{"formula": "β-phase ZrF4(100) with a single added ZrF4 unit", "case": "reaction ZrBr2* + 2 F* → ZrF2Br2(g) at the added Zr atom (originally bonded to 6 F), 1.54 nm² cell", "xc": "r2SCAN+rVV10", "remark": "not checked against measurements", "desorption energy of the etch product [eV]": 1.89}
{"formula": "hydroxylated (101) face of α-cristobalite SiO2 with 4.9 OH nm⁻² present as single silanols", "case": "band of the O-H stretch of OH bonded to Hf (the highest in wavenumber of 3 such; one mode per cell) at the reacting site before the step Hf-O-H* + ZnEt2 → Hf-O-ZnEt* + C2H6 (earlier: HfCl4 binds at O-H and loses Cl as HCl, then H2O replaces the grafted group's Cl with OH, releasing HCl (three times)), 1.6 nm² cell", "xc": "r2SCAN+rVV10", "mean length of the stretching bonds [Å]": 0.954, "Cartesian force constant between the bond's two atoms (along the bond) [eV/Å²]": 53.3}